GdRuSi [P4/nmm, no. 129] was studied in DFT-r2SCAN, where its mean interband ε2 from 800 to 2500 nm equals 23. Ba3LaAg4 [P4/mmm, no. 123] was studied in DFT-r2SCAN, where its mean interband ε2 from 800 to 2500 nm equals 13. Within DFT-r2SCAN, CaNi2H6 [P6/mmm, no. 191] is found to have a mean interband ε2 from 800 to 2500 nm of 8.0. Within DFT-r2SCAN, Hf2Pd3 [Cmcm] is found to have a mean interband ε2 from 800 to 2500 nm of 28. Within DFT-r2SCAN, Ag6Sn [R-3m] is found to have a mean interband ε2 from 800 to 2500 nm of 28. Within DFT-r2SCAN, YIrSi2 [Immm, no. 71] is found to have a mean interband ε2 from 800 to 2500 nm of 23. Within DFT-r2SCAN, La2CuZn [P4/mmm, no. 123] is found to have a mean interband ε2 from 800 to 2500 nm of 30. Within DFT-r2SCAN, TiRh4Zn3 [I4/mmm, no. 139] is found to have a mean interband ε2 from 800 to 2500 nm of 32. CuTa2Se6 [C2/m, no. 12] was studied in r2SCAN+rVV10, where its mean interband ε2 from 800 to 2500 nm equals 10. Cu2Au8In [C2/m, no. 12] was studied in DFT-r2SCAN, where its mean interband ε2 from 800 to 2500 nm equals 27. La3InTe2 [Immm, no. 71] was studied in r2SCAN+rVV10, where its mean interband ε2 from 800 to 2500 nm equals 22. Within DFT-r2SCAN, Zr4CuAu [P4/mmm, no. 123] is found to have a mean interband ε2 from 800 to 2500 nm of 42.